Compound, Space group, Functional, Frequency of the lowest Γ-point optical mode (negative values denote imaginary frequencies) [cm⁻¹]
Ag₂HgGeS₂Se₂, Fmm2, SevenNet-0 (machine-learned potential), 20.87
CoPt₃, Cmmm, LDA, 69.66